Compound & Symmetry & System & Functional & Result & experiment \\
\hline
InAu$_3$Sb & P2/m, monoclinic & uniaxially strained by +3% along [001] & vdW-DF-cx & DOS within ~0.2 eV of E$_F$ 0.348 states/eV per atom & - \\
Na2CdSnSe4 & C2/m & - & LDA & mean atomic volume 23.1 Å³ per atom & - \\
NbW$_3$GeSi$_7$ & Cm, monoclinic & - & PBEsol & mean atomic volume 13.8 Å³ per atom & - \\
ordered GaP$_{0.875}$As$_{0.125}$ & F-43m, cubic & - & revPBE & computed E$_g$ 1.53 eV & - \\
Ti2GeSi3 & C222 & +1.8% shear strain between [010] and [001] & MACE-MPA-0 (machine-learned potential) & E$_{strain}$ 0.962 meV/atom; shear stress 1.165 GPa & - \\
ordered Hf$_{0.5}$Ti$_{0.5}$O$_2$ & P-42$_1$m, tetragonal & - & PBE & lattice parameter a 4.755 Å; unit-cell parameter c 6.201 Å; crystallographic density D$_x$ 6.877 g/cm^3; mean nearest-neighbour distance 1.986 Å; shortest Ti–neighbor distance in the first coordination shell 1.950 Å; longest Ti–X distance (X = first-shell neighbor) 2.033 Å & Hf0.5Ti0.5O2 (Pbcn): density = 7.21 g/cm³ \\
ilmenite-type NbLiO$_3$ & - & -2.4% (0001) biaxial strain & PBE & computed direct band gap 3.722 eV & unstrained NbLiO3 (R3c): smallest direct gap = 3.9 eV (single crystal, 298 K, direct transition) \\
Au2CuSn3 & Cmc21 & - & PET-OMAD-S (machine-learned potential) & incompressibility 83 GPa & - \\